crystal, symmetry, system, theory, remark, result
SnCdO3, "C2/m, No. 12", +1.2% uniaxial strain parallel to [010], MACE-MPA-0 (machine-learned potential), -, strain-induced change in total energy 0.982 meV/atom; uniaxial stress (tension positive) 1.849 GPa
Zn4GeSi3N8, "P-4, No. 81", biaxially strained by -0.8% in the (110) plane, r2SCAN, -, strain-induced change in total energy 1.973 meV/atom; mean in-plane stress (negative in compression) -3.562 GPa
AlGaInAs3, "P3m1, No. 156", biaxially strained by -4.5% in the (0001) plane, MACE-MPA-0 (machine-learned potential), -, strain-induced change in total energy 46.26 meV/atom; mean in-plane stress (negative in compression) -6.823 GPa
cubic SrTiO3, Pm-3m, "+1.5% uniaxial strain along [111], other dimensions held", SCAN, doubtful: it includes the strain energy of another functional's geometry, strain-induced change in total energy -6.711 meV/atom
Cd5S3Se2, "R3m, No. 160", +1.5% uniaxial strain parallel to [0001], Stillinger-Weber (force field), -, strain-induced change in total energy 1.834 meV/atom; uniaxial stress (tension positive) 1.507 GPa
K3S2O, P3, +1.6% biaxial strain in the (0001) plane, PBE, -, strain-induced change in total energy 1.443 meV/atom; mean in-plane stress (negative in compression) 0.599 GPa
Zn2SnGeO6, R3, +1.2% biaxial strain in the (0001) plane, LDA, doubtful, strain-induced change in total energy 3.687 meV/atom
TiZrSr2O6, "Fm-3m, No. 225", "+3% strain along [111], no Poisson relaxation", rigid-ion Morse (force field), -, strain-induced change in total energy 10.46 meV/atom; uniaxial stress (tension positive) 8.287 GPa
MoWSe4, -, "2D sheet, in-plane uniaxial ε = +1.2%, ⊥ shortest lattice translation", PET-OMat-S (machine-learned potential), -, "strain-induced change in total energy 1.365 meV/atom; in-plane uniaxial stress (+ tensile, − compressive) 1.135 N/m"
Si4C3Ge, "Cm, No. 8", -4.5% uniaxial strain parallel to [100], PBEsol, doubtful, strain-induced change in total energy 23.29 meV/atom
Fe2BiAlO6, "R3, No. 146", +0.75% uniaxial strain parallel to [0001], MACE-MPA-0 (machine-learned potential), -, strain-induced change in total energy 0.352 meV/atom; uniaxial stress (tension positive) 1.286 GPa
GaSc3N4, "R-3m, No. 166", biaxially strained by -1.2% in the (0001) plane, MACE-MPA-0+D3(BJ) (machine-learned potential), -, strain-induced change in total energy 5.098 meV/atom; mean in-plane stress (negative in compression) -6.504 GPa
Ba3BPO3, "P63/mmc, No. 194", biaxially strained by +1% in the (0001) plane, PBE, -, strain-induced change in total energy 1.685 meV/atom; mean in-plane stress (negative in compression) 1.138 GPa
Nb5ZrCN5, "P4mm, No. 99", "+1.6% strain along [001], no Poisson relaxation", MACE-MPA-0 (machine-learned potential), -, strain-induced change in total energy 3.416 meV/atom; uniaxial stress (tension positive) 5.720 GPa
SbSI, "Pnma, No. 62", biaxially strained by -1% in the (001) plane, MACE-MPA-0+D3(BJ) (machine-learned potential), -, strain-induced change in total energy 0.813 meV/atom; mean in-plane stress (negative in compression) -0.441 GPa
tetragonal WMgSr2O6, -, "+1.6% strain along [001], no Poisson relaxation", PBEsol, -, strain-induced change in total energy 2.146 meV/atom; uniaxial stress (tension positive) 3.770 GPa
Cu3AgTi4, "Amm2, No. 38", biaxially strained by -1% in the (001) plane, PET-MAD-S 1.6 (machine-learned potential), -, strain-induced change in total energy 1.364 meV/atom; mean in-plane stress (negative in compression) -1.455 GPa
VTi2Hf2N5, "R-3m, No. 166", -1.5% uniaxial strain parallel to [11-20], PET-OMAD-S (machine-learned potential), -, strain-induced change in total energy 2.392 meV/atom; uniaxial stress (tension positive) -5.112 GPa
VOCl, -, "2D sheet, in-plane ε_xx = ε_yy = -2%", SevenNet-l3i5 (machine-learned potential), -, strain-induced change in total energy 6.863 meV/atom; average in-plane stress (tensile positive) -2.614 N/m
Cd4SSe2Te, "P3m1, No. 156", "+1.5% (0001) biaxial strain, out-of-plane dimension fixed", PET-OMat-S (machine-learned potential), -, strain-induced change in total energy 4.029 meV/atom; mean in-plane stress (negative in compression) 1.360 GPa
Rh5B4, "P63/mmc, No. 194", -0.5% uniaxial strain parallel to [11-20], PBEsol, -, strain-induced change in total energy 0.176 meV/atom; uniaxial stress (tension positive) -0.957 GPa
CrVSe2, "C2/m, No. 12", "+2.4% strain along [010], no Poisson relaxation", PET-OMat-S (machine-learned potential), doubtful, strain-induced change in total energy 3.148 meV/atom; uniaxial stress (tension positive) 2.197 GPa
SnO, -, "2D sheet, uniaxially strained by -3% along a shortest lattice vector", PET-OMat-S (machine-learned potential), -, "strain-induced change in total energy 0.254 meV/atom; in-plane uniaxial stress (+ tensile, − compressive) -0.151 N/m"
Ruddlesden–Popper Ir2Sr3O7, "Ccce, No. 68", +1% uniaxial strain parallel to [100], SevenNet-l3i5 (machine-learned potential), -, strain-induced change in total energy 0.430 meV/atom; uniaxial stress (tension positive) 1.019 GPa
α-Si3N4, P31c, +1.5% biaxial strain in the (0001) plane, GFN1-xTB (tight binding), -, strain-induced change in total energy 5.557 meV/atom; mean in-plane stress (negative in compression) 5.146 GPa
HfKCsF6, "P3m1, No. 156", biaxially strained by -2.4% in the (0001) plane, PET-OMat-S (machine-learned potential), -, strain-induced change in total energy 2.861 meV/atom; mean in-plane stress (negative in compression) -1.024 GPa
GaZnPS, "R3m, No. 160", biaxially strained by -1% in the (0001) plane, WC, -, strain-induced change in total energy 2.169 meV/atom; mean in-plane stress (negative in compression) -1.754 GPa
In4NPAs2, "Cm, No. 8", biaxially strained by +2% in the (001) plane, PBE, -, strain-induced change in total energy 5.628 meV/atom; mean in-plane stress (negative in compression) 1.772 GPa
Sc2InGaN4, Pmm2, -0.5% biaxial strain in the (001) plane, PET-OMAD-S (machine-learned potential), -, strain-induced change in total energy 0.740 meV/atom; mean in-plane stress (negative in compression) -2.140 GPa
PdAg2O2, "Immm, No. 71", biaxially strained by +3.6% in the (001) plane, r2SCAN, -, strain-induced change in total energy 18.91 meV/atom; mean in-plane stress (negative in compression) 6.111 GPa
WCu2S2Se2, "P2, No. 3", +4.5% uniaxial strain parallel to [010], rev-vdW-DF2, -, strain-induced change in total energy 11.29 meV/atom
GeSc2Te4, I-4m2, +2.4% biaxial strain in the (001) plane, MACE-MPA-0 (machine-learned potential), -, strain-induced change in total energy 10.91 meV/atom; mean in-plane stress (negative in compression) 2.335 GPa